Calculated properties

| crystal | symmetry | case | theory | remark | result |
|---|---|---|---|---|---|
| Sr7Bi3O2(001) slab | I4/mmm, tetragonal | - | r²SCAN+rVV10 | - | specific surface energy 0.46 J/m² |
| Zn2WO4(22-1) slab | C2/c, monoclinic | - | r²SCAN+U | - | specific surface energy 0.39 J/m² |
| zircon-type HfSiO4(100) slab | - | - | band alignment in G0W0 (on r²SCAN's bands) | - | ionisation energy of the most stable surface (G₀W₀) 9.87 eV; E_vac − E_CBM (G0W0, most stable face) 1.59 eV |
| MnRuSb6 | C2/m | - | r2SCAN meta-GGA | the magnetic order is undecided | net magnetization 0.38 μ_B/atom |
| Sr3W2O9 | C2/c, monoclinic | - | HSE06 hybrid DFT | - | calculated band-gap energy 4.32 eV |
| TbRhSb | Pnma, orthorhombic | - | r2SCAN meta-GGA | - | ρ 9.99 g cm⁻³; energy relative to competing phases -54 meV per atom; density of states at the Fermi level 0.47 per eV per atom |
| Sc3TaN4 | P63/mmc | element: N | r²SCAN, initial state alone | - | average nitrogen 1s XPS binding energy (initial-state estimate) 396.36 eV; maximum N 1s BE difference between sites (initial-state estimate) 1.15 eV |
| orthorhombic SrZrO3 | Pnma, orthorhombic | - | an optimally tuned hybrid (PBE-based) | - | tuned short-range exact-exchange mixing parameter 25.8 %; spread of the Wannier function used for tuning 1.27 Å² |
| CdZnGa4S8 | P-4, tetragonal | - | HSE06 hybrid DFT | - | calculated band-gap energy 3.45 eV |
| Y3Ni2Zn9 | Immm | - | r2SCAN meta-GGA | - | B0 92 GPa |
| Cs2SiAs2 | Ibam, orthorhombic | - | r²SCAN+rVV10 | - | ρ 4.21 g cm⁻³; energy relative to competing phases -95 meV per atom; cohesive energy 3.12 eV per atom |
| half-Heusler MgNiBi | F-43m | - | r2SCAN meta-GGA | - | formation energy from the elements -0.21 eV per atom |